1. amorphous HfO2 with 6.7 OH per nm², surface Hf atom (bonded to 6 O, and to O of the adsorbate; 3.2 Å below the adsorbate-free surface's top heavy atom) beside intact adsorbed iPrOH, coverage 0.84 per nm²: PBEsol ΔSCF on r2SCAN+rVV10 geometries (remark: its lab check passed, but had no case like this; one small patch, and a learned potential made the glass; less sure for a transition metal in a compound) binding energy offset of the hafnium 4f7/2 photoemission peak from the substrate's own peak 0.25 eV